Calculated properties

Q: What does r2SCAN give for Sr2YCu3O6 (space group P4/mmm)?
A: The maximum local moment m_max is 0.50 μ_B, the net magnetization is 0.00 T and the energy advantage of parallel spin alignment over the best alternative arrangement is -65 meV per magnetic atom.